DFT results

Ba3P4O13 in P-1 was studied in DFT (r2SCAN), where its nearest neighbours (P–O) equals 1.49 Å and its nearest neighbours (Ba–O) equals 2.67 Å. Within r2SCAN+rVV10, Sr4CaSe5 in I4/mmm, no. 139 is found to have a nearest neighbours (Ca–Se) of 3.00 Å and a nearest neighbours (Sr–Se) of 3.04 Å. MnRe2O8 in C2/m, no. 12 was studied in r2SCAN+U+rVV10, where its nearest neighbours (Re–O) equals 1.71 Å and its nearest neighbours (Mn–O) equals 2.13 Å. Within r2SCAN+U, TiVO3 in R-3 is found to have a nearest neighbours (Ti–O) of 1.89 Å and a nearest neighbours (V–O) of 2.11 Å. Within DFT (r2SCAN), RbCd(CO3)F in P-6c2, no. 188 is found to have a nearest neighbours (C–O) of 1.29 Å, a nearest neighbours (Cd–O) of 2.24 Å, a nearest neighbours (Cd–F) of 2.27 Å and a nearest neighbours (Rb–O) of 2.92 Å. Within r2SCAN+rVV10, Ba3Ag2S4 in C2/m, no. 12 is found to have a nearest neighbours (Ag–S) of 2.58 Å and a nearest neighbours (Ba–S) of 3.08 Å. Within DFT (r2SCAN), CaHfSiO5 in C2/c is found to have a nearest neighbours (Si–O) of 1.64 Å, a nearest neighbours (Hf–O) of 2.00 Å and a nearest neighbours (Ca–O) of 2.20 Å. MgMnF4 in P2_1/c, no. 14 was studied in r2SCAN+U, where its nearest neighbours (Mg–F) equals 1.98 Å and its nearest neighbours (Mn–F) equals 2.08 Å. Within r2SCAN+U, SrNiSi2O6 in C2/c is found to have a nearest neighbours (Si–O) of 1.59 Å, a nearest neighbours (Ni–O) of 2.06 Å and a nearest neighbours (Sr–O) of 2.48 Å. shandite-type Co3Sn2S2 was studied in DFT (r2SCAN), where its nearest neighbours (Co–S) equals 2.14 Å and its nearest neighbours (Co–Sn) equals 2.66 Å. BaY6Si3B6O24F2 in P3m1, no. 156 was studied in DFT (r2SCAN), where its nearest neighbours (B–O) equals 1.42 Å, its nearest neighbours (Si–O) equals 1.60 Å, its nearest neighbours (Y–O) equals 2.26 Å, its nearest neighbours (Y–F) equals 2.37 Å and its nearest neighbours (Ba–O) equals 2.79 Å. Within DFT (r2SCAN), Eu2H3Br in P-3m1, no. 164 is found to have a nearest neighbours (Eu–H) of 2.36 Å, a nearest neighbours (H–H) of 2.57 Å and a nearest neighbours (Eu–Br) of 3.21 Å. Within DFT (r2SCAN), Sc2Se3 in C2/m, no. 12 is found to have a nearest neighbours (Sc–Se) of 2.69 Å. Pd3V2S8 in P-3m1, no. 164 was studied in r2SCAN+rVV10, where its nearest neighbours (V–S) equals 2.04 Å and its nearest neighbours (Pd–S) equals 2.37 Å. Within DFT (r2SCAN), Li5ReO6 in C2/m, no. 12 is found to have a nearest neighbours (Re–O) of 1.87 Å and a nearest neighbours (Li–O) of 2.03 Å. V(BF4)2 in C2/m was studied in r2SCAN+U+rVV10, where its nearest neighbours (B–F) equals 1.35 Å and its nearest neighbours (V–F) equals 2.08 Å. Within DFT (r2SCAN), CaSeO4 in I4_1/a, no. 88 is found to have a nearest neighbours (Se–O) of 1.65 Å and a nearest neighbours (Ca–O) of 2.44 Å. Within DFT (r2SCAN), Ba3Ir2H12 in P-3m1, no. 164 is found to have a nearest neighbours (Ir–H) of 1.66 Å and a nearest neighbours (Ba–H) of 2.75 Å. MoN2F4 in P-1, no. 2 was studied in r2SCAN+U+rVV10, where its nearest neighbours (N–N) equals 1.09 Å and its nearest neighbours (Mo–F) equals 1.88 Å. Sr5BiNi2O10 in I4/mmm, no. 139 was studied in DFT (r2SCAN), where its nearest neighbours (Ni–O) equals 1.88 Å, its nearest neighbours (Bi–O) equals 2.25 Å and its nearest neighbours (Sr–O) equals 2.40 Å. Within DFT (r2SCAN), Ag2P3 in C2/m, no. 12 is found to have a nearest neighbours (P–P) of 2.18 Å and a nearest neighbours (Ag–P) of 2.39 Å. Li5NCl2 in R-3m, no. 166 was studied in DFT (r2SCAN), where its nearest neighbours (Li–N) equals 1.91 Å and its nearest neighbours (Li–Cl) equals 2.51 Å. Sr2As in I4/mmm, no. 139 was studied in r2SCAN+rVV10, where its nearest neighbours (Sr–As) equals 3.12 Å. Within DFT (r2SCAN), La2HfO5 in Pnma, no. 62 is found to have a nearest neighbours (Hf–O) of 2.03 Å and a nearest neighbours (La–O) of 2.31 Å. Within DFT (r2SCAN), Ca3Al3N5 in P-1, no. 2 is found to have a nearest neighbours (Al–N) of 1.85 Å and a nearest neighbours (Ca–N) of 2.32 Å. Within DFT (r2SCAN), SmTiO3Cl in C2/m, no. 12 is found to have a nearest neighbours (Ti–O) of 1.84 Å, a nearest neighbours (Sm–O) of 2.21 Å and a nearest neighbours (Sm–Cl) of 2.93 Å. Within DFT (r2SCAN), Na2Al(OH)4Cl in P4/nmm, no. 129 is found to have a nearest neighbours (O–H) of 0.97 Å, a nearest neighbours (Al–O) of 1.77 Å, a nearest neighbours (H–Cl) of 2.32 Å and a nearest neighbours (Na–O) of 2.40 Å. Within DFT (r2SCAN), K2NiP2 in Cmcm is found to have a nearest neighbours (P–P) of 2.18 Å, a nearest neighbours (Ni–P) of 2.24 Å, a nearest neighbours (K–Ni) of 3.23 Å and a nearest neighbours (K–P) of 3.30 Å. Within DFT (r2SCAN), Ba3MgIrO6 in R-3c, no. 167 is found to have a nearest neighbours (Ir–O) of 2.04 Å, a nearest neighbours (Mg–O) of 2.18 Å and a nearest neighbours (Ba–O) of 2.63 Å. Within DFT (r2SCAN), SrPdAs in P6_3/mmc, no. 194 is found to have a nearest neighbours (Pd–As) of 2.47 Å and a nearest neighbours (Sr–Pd) of 3.34 Å. Within r2SCAN+rVV10, AuSbTe in C2/c, no. 15 is found to have a nearest neighbours (Au–Sb) of 2.70 Å and a nearest neighbours (Au–Te) of 2.74 Å. P2S7 in P-1, no. 2 was studied in r2SCAN+rVV10, where its nearest neighbours (P–S) equals 1.92 Å and its nearest neighbours (S–S) equals 2.05 Å.